gas-phase dissociative electron attachment e⁻ + Nb(NMe2)5 → Nb(NMe2)4⁻ + NMe2 | ωB97M-V//ωB97X-D3(BJ) (remark: not checked against measurements; a ground state's spin is unsure) | thermochemical reaction threshold ΔE(0 K): 2.32 eV
dissociation of an isolated AlFI molecule into AlI and F⁻ upon capture of a free electron | ωB97M-V//ωB97X-D3(BJ) (remark: not checked against measurements) | thermochemical reaction threshold ΔE(0 K): 1.20 eV
dissociative electron capture by Au(PF$_3$) to form Au + PF$_3$⁻ in the gas phase | PBE0-D3(BJ)//ωB97X-D3(BJ) (remark: not checked against measurements) | thermochemical reaction threshold ΔE(0 K): 1.02 eV
gas-phase dissociative electron attachment e⁻ + SiMe(SiH3) → Si(SiH3) + CH3⁻ | PBE0-D3(BJ)//ωB97X-D3(BJ) (remark: not checked against measurements) | thermochemical reaction threshold ΔE(0 K): 3.05 eV
the gas-phase dissociative ionization e⁻ + SnH(CF3) → Sn(CF3)⁺ + H + 2 e⁻ | PBE0-D3(BJ)//ωB97X-D3(BJ) (remark: not checked against measurements) | thermochemical reaction threshold ΔE(0 K): 10.20 eV
gas-phase dissociative ionization e⁻ + Ag(Me-amd) → Ag + Me-amd⁺ (rearranged) + 2 e⁻, Me-amd: N,N'-dimethylacetamidinato | ωB97M-V//ωB97X-D3(BJ) (remark: not checked against measurements) | thermochemical reaction threshold ΔE(0 K): 10.20 eV
gas-phase dissociative ionization e⁻ + Te(SMe)2 → Te(SMe)⁺ + SMe + 2 e⁻ | r²SCAN-D4//ωB97X-D3(BJ) (remark: not checked against measurements; a ground state's spin is unsure) | thermochemical reaction threshold ΔE(0 K): 10.15 eV
gas-phase dissociative ionization e⁻ + SnMe3Et → SnMe3 + C2H5⁺ + 2 e⁻ | r²SCAN-D4//ωB97X-D3(BJ) (remark: not checked against measurements) | thermochemical reaction threshold ΔE(0 K): 10.76 eV
gas-phase dissociative ionization e⁻ + SbH2(tBu) → SbH(tBu)⁺ (rearranged) + H + 2 e⁻ | ωB97M-V//ωB97X-D3(BJ) (remark: not checked against measurements) | thermochemical reaction threshold ΔE(0 K): 10.33 eV
gas-phase ion-pair formation e⁻ + BCpCl2 → BCl2⁺ + Cp⁻ + e⁻ | CCSD(T)//ωB97X-D3(BJ) (remark: not checked against measurements) | thermochemical reaction threshold ΔE(0 K): 9.22 eV
the gas-phase dissociative electron attachment e⁻ + BH(OtBu) → BH + OtBu⁻ | B2GP-PLYP-D3(BJ)//ωB97X-D3(BJ) (remark: not checked against measurements) | thermochemical reaction threshold ΔE(0 K): 3.47 eV
dissociative electron attachment to gas-phase ZrF$_4$(PH$_3$) producing ZrF$_4$⁻ and PH$_3$ | r²SCAN-D4//ωB97X-D3(BJ) (remark: not checked against measurements) | thermochemical reaction threshold ΔE(0 K): -0.21 eV
gas-phase dissociative ionization e⁻ + AlH3(PMe3) → AlH2(PMe3) + H⁺ + 2 e⁻ | CCSD(T)//ωB97X-D3(BJ) (remark: not checked against measurements) | thermochemical reaction threshold ΔE(0 K): 17.19 eV
appearance of Br⁺ from gaseous SnH$_3$Br under electron impact (co-products: SnH$_3$ + 2 e⁻) | B2GP-PLYP-D3(BJ)//ωB97X-D3(BJ) (remark: not checked against measurements) | thermochemical reaction threshold ΔE(0 K): 15.08 eV
reaction MoH$_2$F$_3$(g) + e⁻ → MoH$_2$F$_2$⁺(g, rearranged) + F⁻(g) + e⁻ | CCSD(T)//ωB97X-D3(BJ) (remark: not checked against measurements) | thermochemical reaction threshold ΔE(0 K): 9.99 eV
the gas-phase dissociative ionization e⁻ + NH2OH → H2NO⁺ + H + 2 e⁻, parent molecule: hydroxylamine | r²SCAN-D4//ωB97X-D3(BJ) | thermochemical reaction threshold ΔE(0 K): 12.34 eV
gas-phase ion-pair formation e⁻ + TaCl4(OMe) → TaCl4⁻ + OCH3⁺ (rearranged) + e⁻ | ωB97M-V//ωB97X-D3(BJ) (remark: not checked against measurements; far from the other functionals; a ground state's spin is unsure) | thermochemical reaction threshold ΔE(0 K): 9.19 eV
gas-phase dissociative ionization e⁻ + YCl2(OMe) → YCl2 + OCH3⁺ (rearranged) + 2 e⁻ | ωB97M-V//ωB97X-D3(BJ) (remark: not checked against measurements) | thermochemical reaction threshold ΔE(0 K): 12.23 eV
gas-phase dissociative ionization e⁻ + ZrCpBr → ZrCp + Br⁺ + 2 e⁻ | PBE0-D3(BJ)//ωB97X-D3(BJ) (remark: not checked against measurements; a ground state's spin is unsure) | thermochemical reaction threshold ΔE(0 K): 16.61 eV
gas-phase dissociative electron attachment e⁻ + InCl(NMe3) → In(NMe3) + Cl⁻ | B2GP-PLYP-D3(BJ)//ωB97X-D3(BJ) (remark: not checked against measurements) | thermochemical reaction threshold ΔE(0 K): 1.08 eV
the gas-phase ion-pair formation e⁻ + Ta(iPr)Cl4 → Ta(iPr)Cl3⁺ (rearranged) + Cl⁻ + e⁻ | ωB97M-V//ωB97X-D3(BJ) (remark: not checked against measurements) | thermochemical reaction threshold ΔE(0 K): 6.81 eV
the gas-phase dissociative ionization e⁻ + Te(iPr)Cl → TeCl⁺ + iPr + 2 e⁻ | B2GP-PLYP-D3(BJ)//ωB97X-D3(BJ) (remark: not checked against measurements) | thermochemical reaction threshold ΔE(0 K): 10.91 eV
the gas-phase ion-pair formation e⁻ + GaCl(NMe3) → Ga(NMe3)⁺ + Cl⁻ + e⁻ | B2GP-PLYP-D3(BJ)//ωB97X-D3(BJ) (remark: not checked against measurements) | thermochemical reaction threshold ΔE(0 K): 5.95 eV
gas-phase ion-pair formation e⁻ + InMeCl2 → InCl2⁻ + CH3⁺ + e⁻ | B2GP-PLYP-D3(BJ)//ωB97X-D3(BJ) (remark: not checked against measurements) | thermochemical reaction threshold ΔE(0 K): 9.04 eV